Calculated properties

At the r2SCAN+rVV10 level, the band of the O-H stretch of weakly hydrogen-bonded OH bonded to Si (the lower in wavenumber of 2 such; 3 modes per cell) at the reacting site before the step O-H* + Hf(OiPr)4 → O-Hf(OiPr)3* + iPrOH on α-cristobalite SiO2(101) surface with 4.9 single silanol groups per nm² (A_cell = 1.6 nm²) (remark: such values missed their lab check in r2SCAN+rVV10; rough for a hydrogen-bonded group) shows an anharmonic frequency (Morse estimate) of 3498 1/cm.